{"formula": "Na4PoS", "sg": "No. 141", "xc": "HSE", "computed energy band gap [eV]": 2.35}
{"formula": "C14H13BrO3", "sg": "No. 2", "xc": "r2SCAN+rVV10", "computed energy band gap [eV]": 3.47}
{"formula": "BiIrO6Sr2", "sg": "No. 148", "xc": "HSE", "computed energy band gap [eV]": 1.27}
{"formula": "BrIrS2", "sg": "No. 166", "xc": "r²SCAN", "computed energy band gap [eV]": 0.86}
{"formula": "As2CaSnZn", "sg": "No. 36", "xc": "HSE", "computed energy band gap [eV]": 1.22}
{"formula": "Ba2(CN2)Br2", "sg": "C2/m", "xc": "HSE", "computed energy band gap [eV]": 5.05}
{"formula": "B2HO9P2Rb", "sg": "No. 14", "xc": "HSE", "computed energy band gap [eV]": 7.78}
{"formula": "In2Se3Si", "sg": "No. 2", "xc": "r2SCAN+rVV10", "computed energy band gap [eV]": 0.68}
{"formula": "anti-Ruddlesden–Popper Bi2Ca4O", "xc": "GW (G₀W₀@r2SCAN)", "computed energy band gap [eV]": 1.98}
{"formula": "CuGaMg2Se4", "sg": "No. 121", "xc": "HSE", "computed energy band gap [eV]": 2.21}
{"formula": "Pb2Se8Zr3", "sg": "No. 12", "xc": "r2SCAN+rVV10", "computed energy band gap [eV]": 0.98}
{"formula": "Li2S4SiSn", "sg": "No. 8", "xc": "HSE", "computed energy band gap [eV]": 2.84}
{"formula": "SrCuTeO6", "sg": "P312", "xc": "HSE", "computed energy band gap [eV]": 1.64}
{"formula": "CoCuTi4", "sg": "No. 123", "xc": "r²SCAN", "computed energy band gap [eV]": 0.00}
{"formula": "CaMn4O8", "sg": "No. 2", "xc": "HSE", "computed energy band gap [eV]": 2.28}
{"formula": "MnF2·2H2O", "sg": "No. 12", "xc": "HSE", "computed energy band gap [eV]": 5.13}
{"formula": "(NH4)2Be2NiF8·6H2O", "sg": "P21/c", "xc": "HSE", "computed energy band gap [eV]": 6.53}
{"formula": "Ac3MnN8Re2", "sg": "No. 164", "xc": "r²SCAN", "computed energy band gap [eV]": 0.00}
{"formula": "Cs2MoF7", "sg": "C2/c", "xc": "HSE", "computed energy band gap [eV]": 2.34}
{"formula": "Cl12Eu3K5", "sg": "No. 189", "xc": "HSE", "computed energy band gap [eV]": 0.00}
{"formula": "AgCl2Fr", "sg": "No. 63", "xc": "HSE", "computed energy band gap [eV]": 3.68}
{"formula": "CaCeF8K2", "sg": "No. 119", "xc": "HSE", "computed energy band gap [eV]": 4.66}
{"formula": "K2Fe(SeO4)2·2H2O", "sg": "No. 2", "xc": "HSE", "computed energy band gap [eV]": 3.13}
{"formula": "AgBaO6Se2", "sg": "No. 15", "xc": "HSE", "computed energy band gap [eV]": 2.23}